Computed values

| compound | space group | system | functional | remark | result |
|---|---|---|---|---|---|
| the gas-phase dissociative ionization e⁻ + mmp → CH3OCH2C(CH3)2 + O⁺ + 2 e⁻ | - | parent molecule: 1-methoxy-2-methyl-2-propoxyl radical | CCSD(T)//ωB97X-D3(BJ) | not checked against measurements | thermochemical threshold energy at 0 K 17.44 eV |
| amorphous InGaZnO4 | - | O atom (bonded to 1 In, 1 Ga and 2 Zn; to 1 In, 1 Ga and 1 Zn without the defect; 3.62 Å from the defect) at an O vacancy (charge 0; the missing O was bonded to 1 In, 1 Ga and 1 Zn; nearest metals In at 1.8 Å, Zn at 1.9 Å, Ga at 2.3 Å, In at 2.9 Å and In at 3.5 Å) | HSE06 on r2SCAN geometries | such values missed their lab check; a learned potential made the glass | quadrupole coupling C_Q of ¹⁷O -2.51 MHz |
| α-cristobalite SiO₂(101) surface with 4.9 single silanol groups per nm² | - | N atom (in C4H15HfN2O3Si; bonded to 2 C and Si) of the adsorbed product of the step Hf-O-H* + SiH(NMe2)3 → Hf-O-SiH(NMe2)2* + HNMe2 (earlier: HfCl4 binds at O-H and loses Cl as HCl, then H2O replaces the grafted group's Cl with OH, releasing HCl (three times)), surface coverage 0.61 nm⁻² | r2SCAN on r2SCAN+rVV10 geometries | the product may have lower forms | Bader charge of N (ground state) -1.58 e; Bader charge of N (with the core hole, counting its charge) -1.35 e; adsorbate's gain of Bader electrons with the core hole (which overstates the charge transfer) 0.08 |
| initially unpassivated ruthenium (0001) surface with fluorine adsorbed to an areal density of 11.9 atoms/nm² | - | reaction 1/2 F2(g) → F(surface), cell area 0.76 nm² | r2SCAN+rVV10 | this method missed its lab check | mean reaction energy (from zero up to this coverage) -3.17 eV; mean reaction energy (from 7.9 per nm² up to this coverage) -2.96 eV |
| Sr₂Pd₃P₃ | Immm, orthorhombic | r²SCAN geometry, a < b < c setting | HSE | - | ballistic conductance per area (across the (001) plane) 0.126 ×10¹⁵ S/m²; ballistic conductance per area (across the (100) plane) 0.298 ×10¹⁵ S/m²; ballistic conductance per area (across the (010) plane) 0.285 ×10¹⁵ S/m²; ballistic conductance per area (across the (110) plane) 0.317 ×10¹⁵ S/m²; ballistic conductance per area (across the (101) plane) 0.297 ×10¹⁵ S/m²; ballistic conductance per area (across the (011) plane) 0.284 ×10¹⁵ S/m² |
| single gas-phase pair of neutral Kr and Tl atoms | - | lowest electronic state found, unrestricted calculation | scalar-relativistic r2SCAN | - | expectation value of S² (1.4 Å apart) 0.76; expectation value of S² (1.5 Å apart) 0.76; expectation value of S² (1.6 Å apart) 0.76; expectation value of S² (1.8 Å apart) 0.76; expectation value of S² (2 Å apart) 0.76; expectation value of S² (2.2 Å apart) 0.75 |
| amorphous oxide with a metal composition of In:Ga:Zn = 4:2:3 | - | Ga atom (bonded to 5 O; 3.82 Å from the defect) at an O vacancy holding one H (charge +1; as H on metal; the missing O was bonded to 2 In and 1 Ga; nearest metals Ga at 1.6 Å, In at 2.1 Å, In at 2.9 Å, In at 3.1 Å and Ga at 3.2 Å) | HSE06 on r2SCAN geometries | such values missed their lab check; a learned potential made the glass | quadrupole coupling C_Q of ⁷¹Ga -19.9 MHz |
| atomic Cl adsorbed on Si(100)-(2×1), with one H on each dimer atom | - | coverage 0.85 per nm² | r2SCAN+rVV10 | a bond of the surface opens | vacuum level shift on adsorption 0.16 eV; magnitude of the adsorbate's Hirshfeld spin moment 0.06 μB |
| Si-Si bond scission by HF₂⁻(aq) in Si(OSiH₃)₂(SiH₃)-SiH₃ (a molecular model of Si under native oxide) | - | extra explicit waters: 3, etchant: 1 M, mechanism: associative | ωB97M-V/SMD//B3LYP-D4 | this method missed its lab check | electronic energy of the reactant complex relative to the separated reactants -25.5 kJ/mol; electronic energy of the first transition state relative to the separated reactants (Si-F forms) -24.4 kJ/mol; electronic energy of the first intermediate relative to the separated reactants (adduct) -39.2 kJ/mol; electronic energy of the second transition state relative to the separated reactants (Si-Si breaks) -19.5 kJ/mol; electronic energy of the second intermediate relative to the separated reactants (with the bond broken and a new group on the center) -20.6 kJ/mol; electronic energy of the third transition state relative to the separated reactants (2 H transfers) -9.0 kJ/mol |
| CHCHCHCHCHO* + O* → CHCCHCHCHO* + OH* step on the (110) surface of Mo | - | - | r2SCAN+rVV10//rev-vdW-DF2 | not checked against measurements | reaction energy (each species adsorbed separately) 0.40 eV |
| gas-phase reaction Ta(NMe2)5 + H2S → Ta(NMe2)4(SH) + HNMe2 | - | - | r2SCAN-D4//PBE0-D3(BJ) | not checked against measurements; the barrier from the reactants' complex may be much higher | activation enthalpy at 298 K (one step, from separated reactants) 1.1 kJ/mol |
| baddeleyite-type HfO₂ | - | defect pair of hydrogen in an interstitial position and substitutional silicon on the hafnium site, in the q = -1 charge state | r²SCAN | such values missed their lab check | initial-state O 1s binding-energy shift from the perfect crystal (one atom 2.0 Å from the defect's centre, the lower in value of 2 sorts there) 0.46 eV; initial-state O 1s binding-energy shift from the perfect crystal (one atom 2.0 Å from the defect's centre, the higher in value of 2 sorts there) 0.52 eV; initial-state O 1s binding-energy shift from the perfect crystal (one atom 2.1 Å from the defect's centre) 0.53 eV; initial-state O 1s binding-energy shift from the perfect crystal (one atom 2.5 Å from the defect's centre, the 3rd highest in value of 3 sorts there) -0.93 eV; initial-state O 1s binding-energy shift from the perfect crystal (mean over 2 atoms 2.5 Å from the defect's centre, the 2nd highest in value of 3 sorts there) -0.83 eV; initial-state O 1s binding-energy shift from the perfect crystal (one atom 2.5 Å from the defect's centre, the highest in value of 3 sorts there) -0.78 eV |
| zincblende BP | - | substitutional oxygen on the phosphorus site, uncharged, spin magnetic moment 1 μ_B | HSE06 (partly with r2SCAN force constants) + T-matrix and Boltzmann transport | the same calculation in r2SCAN missed its lab check; leaves out scattering by the defect's spin or reorientation; from a small supercell, whose images affect the defect strongly | lattice thermal conductivity at 300 K (1e17 defects/cm³) 535 W/(m K); lattice thermal conductivity at 300 K (1e18 defects/cm³) 527 W/(m K); lattice thermal conductivity at 300 K (1e19 defects/cm³) 463 W/(m K); lattice thermal conductivity at 300 K (1e20 defects/cm³) 260 W/(m K); lattice thermal conductivity at 300 K (1e21 defects/cm³) 91.7 W/(m K) |
| β-Si₃N₄ | P6₃/m, hexagonal | substitutional magnesium on the silicon site, RTA at 300 K, 1×10^20 uncharged defects per cm³, each with 2 unpaired electrons | HSE06 (partly with r2SCAN force constants) + T-matrix and Boltzmann transport | the same calculation in r2SCAN missed its lab check; leaves out scattering by the defect's spin or reorientation; this method makes the pure crystal's conductivity far too high; the force constants are rough | phonon frequency (below which 50% of the heat is carried) 2.7 THz; phonon mean free path (below which 50% of the heat is carried) 310 nm |
| Os | P6₃/mmc, hexagonal | free-standing 0.65 nm thick (0001) film, 3 atomic layers thick, [1-100] transport direction, T = 300 K | PBEsol + non-self-consistent spin-orbit coupling on rescaled r2SCAN geometries | not checked against measurements | ballistic conductance per width (Fermi level shifted by -0.2 eV) 9.98 G₀/nm; ballistic conductance per width (Fermi level shifted by -0.1 eV) 11.4 G₀/nm; ballistic conductance per width (Fermi level shifted by +0.1 eV) 12.3 G₀/nm; ballistic conductance per width (Fermi level shifted by +0.2 eV) 12.4 G₀/nm |
| adsorbate-free β-Ga₂O₃(010) | - | reaction GaCl3(CO)* + 3 H* (on O) → Ga vacancy holding 3 H + GaCl3(CO)(g) at a top Ga atom (originally bonded to 3 O), cell area 1.37 nm² | ωB97M-V//r2SCAN+rVV10 | not checked against measurements; a state may be metastable; the surface is metastable, as it has a lower form | desorption energy of the etch product 2.59 eV |
| bond cleavage in adsorbed AlH(N(CH₃)₂) yielding the adsorbates AlH and N(CH₃)₂ on aluminum-terminated Al₃Ti(110) | - | - | optB88-vdW//rev-vdW-DF2 | the same calculation in rev-vdW-DF2 missed its lab check | activation barrier from the adsorbed reactant 0.84 eV |
| gaseous Zn(OSiMe3)2 | - | name: bis(trimethylsiloxo)zinc | ωB97M-V//ωB97X-D3(BJ) | - | C 2p share of the orbital emptied by vertical ionization 43 %; O 2p share of the orbital emptied by vertical ionization 42 %; root-mean-square radius of the orbital emptied by vertical ionization 2.2 Å |
| gas-phase reaction CH3C(O)CHCCH2 → CH2CCHCO + CH3 | - | - | a collision-limit estimate on ωB97M-V//PBE0-D3(BJ) with Lindemann falloff | not checked against measurements | log10 of an upper bound on the rate constant in s⁻¹ (300 °C, in 100 Pa of N2) -14.1 |
| Si-O acid hydrolysis in Si(OH)₃-OPO(OH)₂ (cluster model of PSG, etchant: H₃O⁺, solvent: water) | - | extra explicit waters: 3, etchant: 1 M, mechanism: associative | LC-ωPBE-D3(BJ)/SMD//B3LYP-D4 | this method missed its lab check; probably too high, as the hydronium must stay beside the bond | Gibbs energy barrier at 25 °C (largest rise from the reactants or any minimum reached first) 57.0 kJ/mol; log10 of the Eyring rate per bond in s⁻¹ (25 °C, 1 mol/L of etchant) 2.8 |
| RhAl(110)/N/RhAl(110) sandwich (CsCl-type RhAl, 8 N atoms per nm²) | - | bottom-to-top order, close-packed directions parallel | GGA-PBEsol | the same calculation in r2SCAN missed its lab check; an idealized interface | work of separation (at the weakest cut) 2.83 J/m² |
| Be_Sn defect in a free-standing 1T-SnS₂ monolayer | - | - | HSE | one charge is never the lowest in HSE06 (negative U); such values missed their lab check | transition level above valence band (0/-1) 2.54 eV; transition level below conduction band (0/-1) -0.02 eV; transition level relative to the vacuum level (0/-1) -4.90 eV; transition level above valence band (-1/-2) 2.00 eV; transition level below conduction band (-1/-2) 0.52 eV; transition level relative to the vacuum level (-1/-2) -5.44 eV |
| amorphous In-Ga-Zn oxide (In:Ga:Zn = 2:2:1) | - | Ga atom (bonded to 4 O; 3.11 Å from the defect) at interstitial H (charge -1; as H on metal; nearest metals Zn at 1.8 Å, In at 1.8 Å, Ga at 2.5 Å, Ga at 3.1 Å and In at 3.2 Å) | r²SCAN | such values missed their lab check; a learned potential made the glass; usually not the lowest form at this charge | quadrupole coupling C_Q of ⁷¹Ga 27.0 MHz; field-gradient asymmetry η 0.11 |
| LiIr₃ | Imm2, orthorhombic | r²SCAN meta-GGA geometry, axes labelled b, c, a from longest to shortest | HSE06 + Boltzmann transport with a constant mean free path | the same calculation in r2SCAN missed its lab check | ordinary weak-field Hall coefficient at 295 K (negative if electron-like) (field along a) 1.80 ×10⁻¹⁰ m³/C; ordinary weak-field Hall coefficient at 295 K (negative if electron-like) (field along b) 0.662 ×10⁻¹⁰ m³/C; ordinary weak-field Hall coefficient at 295 K (negative if electron-like) (field along c) 2.09 ×10⁻¹⁰ m³/C; ordinary weak-field Hall coefficient at 295 K (negative if electron-like) (averaged over directions) 1.52 ×10⁻¹⁰ m³/C |